DFT results

A neutral Mo_Ag center (site 2 of 2) in Ag2AlMo12Pt (P2/m, No. 10) (supercell size: 32 atoms, reference: pure elements) was studied in r2SCAN, where its E_form equals -1.40 eV.
Within r2SCAN, a (11-20)-oriented slab of HfN (thickness of about 8 Å, with substitution of the outermost Hf by Zr) is found to have a calculated band gap E_g of 0.00 eV.
CMgN2 (R-3m, No. 166) was studied in DSH, where its calculated band gap E_g equals 6.75 eV.
BaO6OsTe (P312, No. 149) was studied in r2SCAN, where its length of lattice vector a equals 5.324 Å and its c equals 5.731 Å.
Within PET-OMAD-S (machine-learned potential), the SSb2Y3 (10-10) surface (P-3m1, No. 164) (d_slab = 14.4 Å) is found to have an E_surf of 1.27 J m-2.
Ag2BeS3SnTe (P1, No. 1) was studied in PBEsol, where its hole effective mass (harmonic mean over directions) equals 0.222 m_0 and its enthalpy of mixing ΔH_mix from the I-4 end members BeAg2SnS4 and BeAg2SnTe4 equals 20.58 meV per atom.
Within HSE06, the (11-20) surface of HgZnSSe (R3m) (8.1 Å film) is found to have a calculated minimum direct band gap of 2.092 eV.
CmO2 (Fm-3m, No. 225) was studied in LDA+U, where its largest on-site spin moment equals 6.061 μ_B.
Within SevenNet-0 (machine-learned potential), Hf4FeZn (P4/mmm) is found to have an atomic volume of 18.8 Å^3/atom.
CW2 (P-31m, No. 162) was studied in rev-vdW-DF2, where its DOS within ~0.4 eV of E_F equals 0.558 states/eV per atom.
Be2Sb4SiSn (I-4, No. 82) was studied in HSE06, where its m_e* equals 0.25 m_0.
Within HSE06, the Ni2PtZr2 (100) surface (P4/mbm, No. 127) (d_slab = 3.4 Å) is found to have a calculated band gap E_g of 0.00 eV.